Simulation summary

[DFT-r2SCAN] HgZn4S3Te2 (Cm, No. 8), (010) surface plane, film thickness 8.1 Å: surface energy = 0.29 J/m^2
[optB88-vdW] Ca2In2Bi3 (C2/m, No. 12), (100) surface plane, film thickness 8.1 Å: N(E) within ~0.2 eV of E_F = 0.715 states/eV per atom
[vdW-DF-cx] ScIr2In (P4/mmm, No. 123), neutral missing Ir atom (v(Ir)), 32-atom cell, chemical potentials of the pure elements (remark: doubtful: it includes the strain energy of another functional's geometry): energy of formation = 1.51 eV
[DFT-HSE06] MnCoGe (P63/mmc), (10-10) surface, 7.0 Å film (remark: doubtful): E_vac − E_F = 4.70 eV
[DFT-PBEsol] CaSnN2 (R-3m, No. 166): stiffness matrix element C13 = 72.48 GPa, stiffness matrix element C33 = 290.7 GPa, stiffness matrix element C44 = 89.40 GPa, ν_VRH = 0.236, polycrystalline longitudinal sound velocity = 6.891 km/s, transverse elastic wave velocity in the polycrystal = 4.050 km/s
[DFT-HSE06] Rh5Cu (P4/mmm, No. 123), (101) surface plane, film thickness 10.4 Å: calculated electronic band gap = 0.00 eV
[DFT-PBEsol] BaCdBiF (P4/nmm, No. 129), (100) surface plane, film thickness 4.6 Å: electron affinity (EA) = 2.98 eV
[DFT-r2SCAN] Y4ScAg5 (P4/mmm, No. 123): unit-cell parameter a = 3.551 Å, c = 18.23 Å, density = 6.790 g/cm^3, mean distance to the closest neighbouring atom = 3.079 Å, shortest nearest-neighbor distance = 2.970 Å
[DFT-r2SCAN] Hg2Zn3S4Se (I-4m2, No. 119), (100) surface plane, film thickness 5.9 Å: ionisation energy = 5.81 eV
[SevenNet-0 (machine-learned potential)] BaAl2O4 (P6322, No. 182), As substituting for O (As(O)) (5-fold site), 1/24 substitution: substitution energy = 6.23 eV
[DFT-PBEsol] Ga3Al2P4Sb (R3m, No. 160), (11-20) surface plane, film thickness 3.9 Å: calculated lowest direct bandgap = 1.891 eV
[DFT-r2SCAN] InAs (P42/mnm, No. 136), (001) surface plane, film thickness 10.8 Å: electron affinity (EA) = 4.47 eV; vs measured: InAs (cubic, F-43m): electron affinity 4.9 eV
[DFT-r2SCAN] Sc3Ga (Pm-3m, No. 221): calculated electronic band gap = 0.00 eV
[SevenNet-l3i5 (machine-learned potential)] WPt6Cu5 (Cmmm, No. 65): incompressibility = 192 GPa
[r2SCAN+SOC] Ni2Al9 (P21/c, No. 14), Zn substituting for Al (Zn(Al)) (site 5 of 5), 1/36 substitution: N(E) within ~0.4 eV of E_F = 0.304 states/eV per atom
[DFT-PBEsol] Co2NiPt7Cu6 (P1, No. 1): average nearest-neighbor distance around Pt (CN = 12) = 2.689 Å
[optB88-vdW] Mg2Pd3Zn4 (C2/m, No. 12), (010) surface plane, film thickness 7.8 Å: N(E) within ~0.2 eV of E_F = 0.322 states/eV per atom
[DFT-PBEsol] Zn3CdHg2S6 (P1, No. 1): incompressibility = 69 GPa
[DFT-PBEsol] MgCdTe2 (Cm, No. 8), (010) surface plane, film thickness 4.6 Å: surface energy = 0.28 J/m^2
[DFT-r2SCAN] La3ZnO (Imma, No. 74), neutral missing La atom (v(La)) (13-fold site), 30-site supercell (remark: doubtful: a label or description may not fit the structure that was computed): N(E) within ~0.4 eV of E_F = 0.733 states/eV per atom
[WC] LaVO3 (R-3c, No. 167), Zr substituting for La (Zr(La)), 1/6 substitution (remark: not the ground state): N(E) within ~0.4 eV of E_F = 0.428 states/eV per atom, spin polarisation of the electronic states near the Fermi level = 91.99 %, total magnetic moment per cell = 13 μB, largest local magnetic moment (spin contribution) = 2.032 μB
[DFT-HSE06] PdGeS3 (Cmc21, No. 36), nanosheet, thickness 1 layer: calculated electronic band gap = 1.90 eV
[DFT-PBEsol] CaH4O2Cl2 (C2/m): density = 1.656 g/cm^3, mean distance to the closest neighbouring atom = 1.391 Å, unit-cell parameter a = 8.934 Å, b = 8.803 Å, c = 4.053 Å, lattice parameter β (conventional cell) = 112.3 deg; vs measured: CaH4O2Cl2 (Pbcn): density 1.835 g/cm³
[AM05] RbNaLiAsCl6 (R3) (remark: doubtful: it includes the strain energy of another functional's geometry): energy relative to the composition-weighted average of RbLi2AsCl6 and RbNa2AsCl6 in their R-3 forms = 4.906 meV per atom